First-principles data

compound; symmetry; case; theory; result
rhombohedral Al2CS; R3m, #160; -; PET-MAD-S 1.6 (machine-learned potential); "elastic constant C44 49.64 GPa; VRH Poisson's ratio 0.220; longitudinal sound speed in the polycrystalline material 8.387 km/s; transverse acoustic velocity v_T in polycrystalline form 5.027 km/s; Debye characteristic temperature from elastic data 666.4 K"
orthorhombic RuB2; -; (100) surface plane, 5.7 Å thick film; DFT-r2SCAN; specific surface energy 2.6 J m-2